formula  symmetry  case  method  remark  formation enthalpy [eV]
Ag2Mg6Rh  P-3m1  Rh_Ag^{0}, 36-atom supercell, elemental reference states  HSE06  doubtful: it includes the strain energy of another functional's geometry  -1.1
Cr8Ru  I4/mmm  C_i^{0}, 27-atom simulation cell, Ru-rich chemical potentials  rev-vdW-DF2  doubtful: it includes the strain energy of another functional's geometry  1.6
VMo5Ge2  P-4m2  neutral O interstitial, 32-atom cell, from the pure elements  r2SCAN  -  0.8
LiLuS2  R-3m  neutral O interstitial, 28-atom cell, from the pure elements  r2SCAN+D3(BJ)  -  -0.8
CaF2-type nickel disilicide  -  V_Ni^{0}, 24-atom simulation cell, Si-rich chemical potentials  r2SCAN  -  1.5
BrC2CsN2Ni  I4/mmm  Ni_Br^{0}, 28-atom supercell, elemental reference states  r2SCAN  doubtful  5.3
Al3As2Ga3P4  Cm  V_P^{0} (site 2 of 4), 36-atom supercell, elemental reference states  LDA  doubtful: it includes the strain energy of another functional's geometry  4.0
Ba2InLuSe5  P21  V_In^{0}, 36-atom supercell, elemental reference states  AM05  doubtful: it includes the strain energy of another functional's geometry  3.4
CMoN2Nb2  P3m1  V_C^{0}, 24-atom supercell, elemental reference states  r2SCAN  -  3.0
Al2GaY8  P-1  V_Al^{0}, 33-atom supercell, elemental reference states  rev-vdW-DF2  doubtful: it includes the strain energy of another functional's geometry  2.0
WMo2S3Se3  P3m1  neutral Se vacancy (site 2 of 3), 36-atom cell, from the pure elements  PET-OMat-S+D3(BJ) (machine-learned potential)  -  3.1
Ag3Au12Cu  P4/mmm  V_Au^{0} (site 4 of 5), 32-atom supercell, elemental reference states  r2SCAN  -  0.6